First-principles data

amorphous SiO₂ with 4.1 OH per 100 Å² of surface, reaction O-H* + MoCl5 → O-MoCl4* + HCl at a full inhibitor layer of benzotriazole (bound by benzotriazole + OH* → C6H4N3* + H2O; 2.1 per nm²), less one molecule per cell,, 1.45 nm² cell | r2SCAN+rVV10 (remark: not checked against measurements; one patch of a glass that a learned potential made; the reference layer relaxed to a lower form; the slab has a lower form) | transition-state energy relative to the separated reactants -0.16 eV | ΔE‡ (from the adsorbed state) 0.83 eV | transition-state energy difference between the inhibited and uninhibited surfaces (inhibited − uninhibited, each at its best site) 0.26 eV | ΔE_rxn (separated reactants → adsorbed products) -0.24 eV | reaction energy to the fully separated products, referenced to the separated reactants 0.06 eV
am-Al₂O₃ with a surface F concentration of 7.2 at./nm², surface F atom (bonded to Al, and to In of the adsorbate; 0.1 Å below the adsorbate-free surface's top heavy atom; one of 2 alike) beside reacted InMe3 (split into C2H6In (on F) and CH3 (on Al)), coverage 0.90 per nm² | r2SCAN on r2SCAN+rVV10 geometries (remark: one small patch, and a learned potential made the glass; the surface is metastable, as it has a lower form; other products may be lower) | F Bader charge (ground state) -0.84 e | Bader charge on core-ionised F, counting the hole's positive charge -0.03 e | initial-state F 1s CLS range over like atoms (max − min) 0.26 eV
amorphous In-Ga-O with In:Ga = 1:5, nearest metal to an H on metal at interstitial H (charge -1) | HSE06 on r2SCAN geometries (remark: such values missed their lab check; a learned potential made the glass; some sites include a lasting rearrangement of the glass; most sites probably have a lower form) | absolute ⁷¹Ga C_Q (mean of 8 sites where that metal is Ga) 24.6 MHz | minimum absolute ⁷¹Ga quadrupolar coupling constant C_Q among 8 sites where that atom is Ga 6.7 MHz | greatest absolute value of e²qQ/h (C_Q) for ⁷¹Ga among 8 such sites occupied by gallium 35.1 MHz | 1σ width of the distribution of ⁷¹Ga quadrupolar coupling magnitudes C_Q over 8 sites where that atom is gallium 10.3 MHz
gas-phase reaction ZrFCl⁻ → ZrF + Cl⁻ | ωB97M-V//ωB97X-D3(BJ) (remark: not checked against measurements; a ground state's spin is unsure) | 0 K dissociation energy 2.87 eV
hydroxylated m-ZrO₂(1̄11) surface (4.5 bridging OH/nm²), (ethylcyclopentadienyl)(pyrrolyl)ruthenium adsorbed, 1.33 nm² cell, gas at 10 Pa | transition-state theory on r2SCAN+rVV10 (remark: not checked against measurements) | log₁₀ of the equilibrium fractional surface coverage of the undissociated molecule at 250 °C, reactions excluded -0.2
pristine Mo(110), reaction MoCl5 → MoCl4* + Cl* at a full inhibitor layer of CF3COOH (bound by CF3COOH → C2OF3* + O* + ½ H2; 3.9 per nm²), less one molecule per cell,, 1.54 nm² cell, gas at 10 Pa | transition-state theory on r2SCAN+rVV10 (remark: not checked against measurements; from a constrained structure, not a true saddle; the inhibitors move aside, over an unknown barrier; the product can fall back, so it assumes a further step that takes 1 s; with estimated vibrations) | log10(r_net / s⁻¹) per site at 250 °C, competing reactions neglected -2.3 | log10(r_net / s⁻¹) per site at 400 °C, competing reactions neglected -1.8 | log10(r_net / s⁻¹) per site at 550 °C, competing reactions neglected -1.6
pristine Ru(0001), full inhibitor layer of hexanethiol (bound by HexSH → C6H13S* + ½ H2), 1.57 nm² cell, 5.7 molecules per nm² | RPBE//r2SCAN+rVV10 (remark: r2SCAN+rVV10 missed its lab check on layers' densities and losses) | mean reaction energy per molecule -0.83 eV | reaction energy of re-inserting the least stable molecule into the layer -0.51 eV
a-InGaZnO₄ model prepared by cooling at 270 K/ps, In atom (bonded to 5 O at 2.03 to 2.27 Å), defect-free, quenched sample 6 | HSE06 on r2SCAN geometries (remark: such values missed their lab check, which had only other elements; a learned potential made the glass) | ¹¹⁵In NQCC (C_Q) -254 MHz
zinc blende GaN with Hf on 12.5% of the cation sites and compensating vacancies on 4.17% of the cation sites, stress-free, one quasi-random Ga40Hf6N48 cell | r2SCAN+rVV10 | average Bader charge of Hf 2.38 e | average Bader charge of Ga 1.64 e | average Bader charge of N -1.66 e
non-crystalline In–Ga–Zn oxide with [In]:[Ga]:[Zn] = 2:1:3, O atom (bonded to 2 In and 1 Ga; 2.42 Å from the defect) at an O vacancy holding two H (charge +2; as one H on metal and a hydroxyl; the missing O was bonded to 1 In and 3 Zn; nearest metals Zn at 1.7 Å, Zn at 2.2 Å, Zn at 2.2 Å, In at 2.5 Å and Zn at 3.0 Å) | r²SCAN (remark: not checked against measurements; a learned potential made the glass; without the cell's charged background, about 0.2 eV higher per unit of positive charge; with the core hole its sign may differ) | O 1s binding energy shift in the initial-state approximation, relative to the O mean in the pristine film -0.02 eV | initial-state O 1s core-level binding energy shift relative to the same atom in the defect-free structure -0.25 eV
the gas-phase dissociative electron attachment e⁻ + SiCl2(C2H4) → SiCl(C2H4) + Cl⁻ | B2GP-PLYP-D3(BJ)//ωB97X-D3(BJ) (remark: not checked against measurements) | thermodynamic threshold energy at 0 K 1.01 eV
cubic strontium titanium oxide in Pm3̄m, silicon on the oxygen site (SiO) | r2SCAN with HSE06 band edges (remark: the perfect host is probably unstable at 0 K; a charge may not be stable; a further charge may be stable) | highest stable charge q 6 e
amorphous Al2O3 on amorphous SiO2, O atom (bonded to 1 Si at 1.59 Å and 1 Al at 1.71 Å with an angle of 119°; 2.7 Å from the defect's centre; 0.4 Å into the amorphous SiO2 from the interface) at an O vacancy (charge +2; 1.2 Å into the amorphous Al2O3 from the interface) in a stack | r2SCAN ΔSCF on HSE06 geometries (remark: atoms' shifts narrowly missed their lab check; one small model of the interface; includes a wider rearrangement of the stack; includes this model's interface dipole) | O 1s core-level shift with respect to the mean binding energy in the interior of a-Al₂O₃ without the defect 0.72 eV
LaCu₂Si₂ in I4/mmm, r2SCAN structure | r2SCAN+SOC | ρ₀λ product along a (constant mean free path approximation) 16.4 ×10⁻¹⁶ Ω m² | resistivity–mean free path product for transport along c, constant-λ approximation 13.5 ×10⁻¹⁶ Ω m² | constant-mean-free-path ρλ (harmonic mean over the three principal axes) 15.3 ×10⁻¹⁶ Ω m²
silicon, manganese interstitial defect (Mnᵢ), in the lowest form on its migration path | HSE (remark: the same calculation in r2SCAN missed its lab check) | lowest principal value of the force dipole tensor at defect charge q = +1, Fermi level at the top of the valence band (positive when it dilates the crystal) 3.8 eV | middle of the three eigenvalues of the elastic dipole P, charge state q = +1, Fermi level pinned at the VBM, P > 0 for expansion 4.7 eV | largest elastic dipole eigenvalue at charge +1, Fermi energy at the valence-band maximum (positive if the lattice expands) 4.7 eV
TiSnSb in Fddd, r2SCAN structure, axes a < b < c | GGA-PBEsol | Fermi velocity averaged over the Fermi surface 4.22 ×10⁵ m/s